At the AMSET without the carriers' screening of phonons (r2SCAN's bands fitted to HSE06's, with spin-orbit coupling) level, GaInCuAgTe4 (No. 82) shows a Seebeck coefficient calculated with AMSET at 900 K and a hole concentration of 10¹⁹ cm⁻³ of 408 μV K⁻¹, a Fröhlich scattering rate for holes in the pristine material at 900 K of 69.5 per ps and a POP share of the total hole scattering rate at 900 K (pure crystal) of 88 %.
According to AMSET without the carriers' screening of phonons (r2SCAN's bands fitted to HSE06's, with spin-orbit coupling), AlSiCN (Pmn21) (temperature: 900, bands: hse06, carriers: holes, doping: 19) has a Seebeck coefficient calculated with AMSET at 900 K and a hole concentration of 10¹⁹ cm⁻³ of 429 μV K⁻¹, a p-type PF_max (AMSET, 900 K) of 9.4 μW/(cm K²), a p-type PF_max (AMSET, best axis, 900 K) of 17.1 μW/(cm K²), a ratio of the maximum p-type power factor along the best axis to the worst-axis power factor at the same carrier concentration (AMSET, 900 K) of 22.1 and a figure of merit zT at 900 K and optimal hole doping, using an assumed value of κl of 0.52.